First-principles data

- GdScO3 [P63cm]: hybrid DFT (HSE06) theoretical minimum direct band gap 4.82 eV, theoretical energy gap including spin-orbit interaction 4.79 eV
- ScCd8Al7Sb8Te8 [P1]: HSEsol ΔE_f -0.41 eV atom⁻¹
- MnNi3Ga [C2/c]: DFT (r2SCAN) √⟨v_F²⟩ 3.35 10⁵ m/s, ħω_p,a 4.28 eV, plasma energy along the b direction 1.99 eV, ω_p,c 4.31 eV
- monoclinic Y2MoO6(241) surface: DFT (r2SCAN) E_surf 0.99 J/m2